Y$_5$In$_3$Al (space group P6$_3$/mcm, No. 193) by r2SCAN -> mean Bader charge (Y) 1.41 e, mean Bader charge (In) -1.97 e, mean Bader charge (Al) -1.15 e
Y$_4$Ga$_2$O (space group I4/mmm, No. 139) by r2SCAN -> mean Bader charge (Y) 1.56 e, mean Bader charge (Ga) -2.34 e, mean Bader charge (O) -1.55 e